First-principles data

compound	space group	system	method	remark	result	lab value
double perovskite Ca₂MnReO₆	-	-	r2SCAN with the gap of HSE06, with independent particles	-	film extinction coefficient at 248 nm 0.91; n (film, λ = 248 nm) 2.52	-
(331) double perovskite Cs₂NaBiBr₆ surface	-	-	r2SCAN+rVV10	-	surface energy σ 0.28 J m-2	-
(001) B1 Ba1 F5 surface	P2₁/m, #11	-	r²SCAN	-	VBM depth below vacuum 10.55 eV	-
ilmenite-type zinc metatitanate	R3̄, #148	-	r²SCAN	-	largest principal value of the r2SCAN BTE lattice thermal conductivity tensor at 300 K 6.45 W/mK; κ_L/κ_L,bulk for a grain size of 50 nm (r2SCAN, 300 K) 59.7 %	-
TiSn2O4	Pbam	no spin	r2SCAN+rVV10	-	V/N 15.1 Å³/atom	-
Cu2 Si2 Sr1	I4/mmm, #139	-	r²SCAN	-	E_f -0.38 eV per atom	-
(110) calcium sulfide surface	F4̄3m, #216	-	r²SCAN	-	surface energy σ 0.59 J m-2	-
TaN	P-62m	-	r²SCAN	-	net spin moment 0.00 μB/atom	-
La4Cu2O	I4/mmm	-	r2SCAN+rVV10	-	E_f -0.93 eV per atom	-
defect chalcopyrite zinc thiogallate	-	-	HSE06 with spin-orbit coupling where it matters, at 300 K	-	m*_DOS,e (HSE06) 0.25 m₀	-
Cs6Ni5F16	Cmce	(111) surface	r²SCAN	-	surface energy σ 0.32 J m-2	-
C2 Cu1 Li1 O10 Sr4	I4̄2m, #121	-	r2SCAN+rVV10	-	E_f -2.40 eV per atom	-
Ni4 Sc3 Si4	Immm, #71	-	isotropic Eliashberg theory in r2SCAN	-	T_c (iso. Eliashberg, r2SCAN, incl. any SOC correction) 0.0 K	-
benitoite-type barium zirconium silicate	-	-	r2SCAN, of the electrons alone, at long wavelengths	-	birefringence Δn 0.009; optical index n 1.690	refractive index = 1.691 (bazirite, at 589 nm, along c)
B1 Hf5 Sb3	P6₃/mcm, #193	-	r²SCAN	-	K_0 132 GPa	-
BiSc3Te2	R-3m	-	r²SCAN	-	ω_p,mid/ω_p,max (principal values) 0.93; solar absorptance of a flat surface 60 %; visible light transmission (VLT) at 200 nm film thickness 0.00 %; plasmonic quality factor −ε_1/ε_2 at 555 nm 0.00; reflectance at 555 nm 29 %; polarised reflectance contrast ΔR at 555 nm 1 points	-
La4 Sn1 Te3	I4/mmm, #139	-	r2SCAN+rVV10, from the optical spectrum	-	Drude plasma frequency 3.56 eV	-
Ca1 Nb4 O10	P1, #1	-	r²SCAN	-	theoretical density 5.13 g cm⁻³; E_compound − E_competing phases 104 meV atom⁻¹; atomisation energy per atom 6.62 eV per atom	-
Mg2 N3 Ta1	Cmc2₁, #36	-	r²SCAN	without LO-TO splitting	highest-frequency Γ mode without LO–TO splitting 860 1/cm	-
Cd1 Er2 Ni2	P4/mbm, #127	-	anisotropic Eliashberg theory in r2SCAN	-	r2SCAN superconducting critical temperature from the anisotropic Eliashberg equations 1.1 K	-
(221) Ca3 F2 Sn1 surface	Cmcm, #63	-	r²SCAN	-	surface energy σ 0.66 J m-2	-
Au7 Li2 Pd3	Fmmm, #69	-	r2SCAN+rVV10	-	net spin moment 0.00 μB/atom	-
Al1 Ga1 La2 O6	R3̄, #148	-	r²SCAN	-	E_f -3.29 eV per atom	-
AlB2-type HfB2	P6/mmm	-	r2SCAN+rVV10	-	K_0 260 GPa	bulk modulus = 222 GPa
(100) Al8 Lu1 Mn4 surface	I4/mmm, #139	-	r²SCAN	-	surface energy σ 1.60 J m-2	-
Cu2 In2 S1 Te3	C2, #5	-	strained cells' levels (r2SCAN, without spin-orbit coupling)	-	deformation potential Ξ of the conduction band 5.3 eV	-
H2 Sn3 Ti7	Cmmm, #65	-	PBEsol	-	E_f -0.46 eV per atom	-
cubic molybdenum hexafluoride	-	-	r2SCAN+D4	-	E_f -2.66 eV per atom	-
BaBe(PO4)F	Cc	-	r²SCAN	-	theoretical density 4.34 g cm⁻³; E_compound − E_competing phases -19 meV atom⁻¹; atomisation energy per atom 5.86 eV per atom	BaBe(PO4)F (babefphite): density = 4.31 g/cm³
Ag2 Ge1 Mg1 Te4	I4̄, #82	temperature: 600, carriers: electrons, doping: 19	r²SCAN	-	1/τ_POP (electrons, pure crystal, 600 K) 46.7 per ps; deformation potential Ξ of the conduction band 3.0 eV; ε_inf specified in the AMSET settings 9.9	-
Hf1 Mg1 N2	I4₁/amd, #141	-	DD-r2SCANH with spin-orbit coupling	-	bandgap difference (lowest direct − fundamental, DD-r2SCANH) 0.00 eV	-
Ag1 Ga1 S1 Se1	Cc, #9	-	AMSET without the carriers' screening of phonons (r2SCAN's bands fitted to HSE06's, with spin-orbit coupling)	-	hole mobility at 600 K (AMSET) 11 cm² V⁻¹ s⁻¹; maximum p-type power factor at 600 K from AMSET 6.9 μW/(cm K²); AMSET thermopower at 600 K for 10¹⁹ cm⁻³ hole doping 399 μV K⁻¹; dimensionless figure of merit at 600 K, optimized over hole concentration, for an assumed phonon thermal conductivity 0.30; hole drift mobility along the second-best axis at T = 600 K from AMSET 8 cm² V⁻¹ s⁻¹; 1/τ_POP (holes, pure crystal, 600 K) 168.6 per ps	-